amorphous In-Ga-Zn oxide (In:Ga:Zn = 2:1:3), O atom (bonded to 2 In, 1 Ga and 1 Zn; 3.38 Å from the defect) at an O vacancy holding one H (charge +1; as H on metal; the missing O was bonded to 1 In and 2 Zn; nearest metals Zn at 1.8 Å, In at 2.0 Å, Zn at 2.6 Å, Zn at 3.4 Å and Zn at 3.4 Å); r2SCAN (remark: not checked against measurements; a learned potential made the glass; without the cell's charged background, about 0.2 eV higher per unit of positive charge; with the core hole its sign may differ); initial-state O 1s core-level binding energy shift relative to the O average in the defect-free film 0.58 eV; initial-state O 1s core-level shift (CLS) from the same atom's binding energy in the pristine structure 0.10 eV
amorphous In2O3, O atom (bonded to 4 In; 3.20 Å from the defect) at an O vacancy holding two H (charge +2; as one H on metal and a hydroxyl; the missing O was bonded to 4 In; nearest metals In at 2.1 Å, In at 2.1 Å, In at 2.4 Å, In at 2.6 Å and In at 3.5 Å); r2SCAN (remark: not checked against measurements; a learned potential made the glass; without the cell's charged background, about 0.2 eV higher per unit of positive charge; with the core hole its sign may differ); initial-state O 1s core-level binding energy shift relative to the O average in the defect-free film 0.49 eV; initial-state O 1s core-level shift (CLS) from the same atom's binding energy in the pristine structure 0.04 eV
amorphous phase of In-Ga-Zn-O with 1:4:1 cation stoichiometry, O atom (bonded to 3 Ga; 3.75 Å from the defect) at an O vacancy (charge 0; the missing O was bonded to 3 Ga; nearest metals Ga at 1.5 Å, Ga at 1.7 Å, Ga at 2.5 Å, Ga at 3.3 Å and Ga at 3.5 Å); r2SCAN (remark: not checked against measurements; a learned potential made the glass; with the core hole its sign may differ); initial-state O 1s core-level binding energy shift relative to the O average in the defect-free film 0.67 eV; initial-state O 1s core-level shift (CLS) from the same atom's binding energy in the pristine structure 0.05 eV
amorphous oxide of Ga and Zn in the atomic ratio 2:1, O atom (bonded to 1 Ga and 2 Zn; 2.62 Å from the defect) at an O vacancy with one H 2.2 Å away (charge -1; as H on metal; the missing O was bonded to 2 Ga and 1 Zn; the metals nearest to the vacant site are Ga at 1.2 Å, Zn at 1.9 Å, Ga at 2.4 Å, Ga at 2.7 Å and Zn at 3.1 Å); r2SCAN (remark: not checked against measurements; a learned potential made the glass; metals trap two of the electrons; without the cell's charged background, about 0.2 eV higher per unit of positive charge; with the core hole its sign may differ); initial-state O 1s core-level binding energy shift relative to the O average in the defect-free film -0.23 eV; initial-state O 1s core-level shift (CLS) from the same atom's binding energy in the pristine structure 0.16 eV
amorphous Ga-Zn oxide (Ga:Zn = 1:5), O atom (bonded to 4 Zn; 3.16 Å from the defect) at an O vacancy holding one H (charge +1; as H on metal; the missing O was bonded to 5 Zn; nearest metals Zn at 2.1 Å, Zn at 2.1 Å, Zn at 2.4 Å, Zn at 2.4 Å and Zn at 2.8 Å); r2SCAN (remark: not checked against measurements; a learned potential made the glass; without the cell's charged background, about 0.2 eV higher per unit of positive charge; with the core hole its sign may differ); initial-state O 1s core-level binding energy shift relative to the O average in the defect-free film 0.38 eV; initial-state O 1s core-level shift (CLS) from the same atom's binding energy in the pristine structure 0.21 eV
amorphous In-Ga-Zn oxide (In:Ga:Zn = 1:3:2), O atom (bonded to 2 In, 1 Ga and 1 Zn; to 2 Ga and 1 Zn without the defect; 2.53 Å from the defect) at interstitial H (charge -1; as H on metal; nearest metals Ga at 1.6 Å, Zn at 1.8 Å, Ga at 3.1 Å, In at 3.2 Å and Ga at 3.3 Å); r2SCAN (remark: not checked against measurements; a learned potential made the glass; usually not the lowest form at this charge; without the cell's charged background, about 0.2 eV higher per unit of positive charge; with the core hole its sign may differ); initial-state O 1s core-level binding energy shift relative to the O average in the defect-free film -0.37 eV; initial-state O 1s core-level shift (CLS) from the same atom's binding energy in the pristine structure -0.51 eV
amorphous Ga-Zn oxide (Ga:Zn = 5:1), O atom (bonded to 4 Ga; 3.18 Å from the defect) at an O vacancy (charge 0; the missing O was bonded to 3 Ga and 1 Zn; nearest metals Ga at 1.6 Å, Ga at 1.8 Å, Ga at 2.1 Å, Zn at 2.7 Å and Ga at 3.5 Å); r2SCAN (remark: not checked against measurements; a learned potential made the glass; with the core hole its sign may differ); initial-state O 1s core-level binding energy shift relative to the O average in the defect-free film -0.44 eV; initial-state O 1s core-level shift (CLS) from the same atom's binding energy in the pristine structure -0.21 eV
amorphous phase of In-Ga-Zn-O with 1:1:4 cation stoichiometry, O atom (bonded to 1 In, 2 Ga and 1 Zn; 3.77 Å from the defect) at an O vacancy (charge +2; the missing O was bonded to 4 Zn; nearest metals Zn at 1.9 Å, Zn at 2.0 Å, Zn at 2.2 Å, Zn at 2.5 Å and Zn at 3.4 Å); r2SCAN (remark: not checked against measurements; a learned potential made the glass; includes a lasting rearrangement of the glass; without the cell's charged background, about 0.2 eV higher per unit of positive charge; with the core hole its sign may differ); initial-state O 1s core-level binding energy shift relative to the O average in the defect-free film 0.07 eV; initial-state O 1s core-level shift (CLS) from the same atom's binding energy in the pristine structure 0.21 eV